Calculated properties

[r2SCAN with a full core hole] underdense amorphous InGaZnO₄ of density 5.53 g/cm³, O atom (neighbours Ga at 1.87 Å (which has 4 O), Zn at 2.01 Å (4 O), In at 2.14 Å (5 O), In at 2.43 Å (5 O)), quenched sample no. 4, free of defects, convolved with a 1 eV broadening function, energies calibrated on the observed peak of ZnO (remark: such values missed their lab check; a learned potential made the glass): onset of the O K-edge absorption (where the cross-section reaches 0.25 Mb) = 532.34 eV, centroid of the O K-edge absorption (over 528 to 548 eV) = 538.28 eV, peak energy of the O K-edge absorption (1st of 2 peaks) = 534.1 eV, peak energy of the O K-edge absorption (2nd of 2 peaks) = 535.5 eV